Calculated properties

According to PBEsol, a substitutional Al impurity at the Ge site (site 6 of 7) in ordered Si0.25Ge1.75Mo (space group #6) (dopant: Al, 7.14%) has a density of states within about 0.4 eV of the Fermi energy of 0.194 states/eV per atom. At the PBE+D3(BJ) level, Bi substituting for Te (next to 3 Pd) in PdPtTe2 (space group R3m) (1 in 14) shows a density of states within about 0.4 eV of the Fermi energy of 0.471 states/eV per atom. At the PBE level, Al6 Ta1 Ti1 (space group #123) shows a density of states within about 0.4 eV of the Fermi energy of 0.310 states/eV per atom. At the AM05 level, Co3 Fe1 Ni3 Pd1 (space group #99) shows a density of states within about 0.4 eV of the Fermi energy of 1.144 states/eV per atom, an electron spin polarization in an energy window around EF of -64.81 % and a maximum local spin moment of 2.739 μ_B. At the rev-vdW-DF2 level, a substitutional Bi impurity at the Hf site in Hf1 S2 Se2 W1 (space group #156) (site fraction 1/4) shows a density of states within about 0.4 eV of the Fermi energy of 0.223 states/eV per atom. At the LDA level, Mo1 Nb1 S2 Se2 (space group #187) (remark: doubtful) shows a density of states within about 0.4 eV of the Fermi energy of 0.417 states/eV per atom. At the LDA level, Ba2 Nb1 O6 Ti1 (space group #123) shows a density of states within about 0.4 eV of the Fermi energy of 0.211 states/eV per atom. According to PBEsol, ordered InGaSb0.75As0.25Bi (space group #160) has a density of states within about 0.4 eV of the Fermi energy of 0.140 states/eV per atom and a mixing enthalpy with respect to R3m InGaSbBi and R3m InGaAsBi of 12.96 meV atom⁻¹. At the rev-vdW-DF2 level, TiNbCN (space group I-4m2) shows a density of states within about 0.4 eV of the Fermi energy of 0.347 states/eV per atom. According to rev-vdW-DF2, WSiC2 (space group P3m1) has a density of states within about 0.4 eV of the Fermi energy of 0.327 states/eV per atom. At the PBE+D3(BJ) level, aluminum shows a density of states within about 0.4 eV of the Fermi energy of 0.415 states/eV per atom. According to PBE, a substitutional Sr impurity at the Ca site in Ca2 Li1 Mg1 (space group #225) (site fraction 1/16) has a density of states within about 0.4 eV of the Fermi energy of 0.924 states/eV per atom.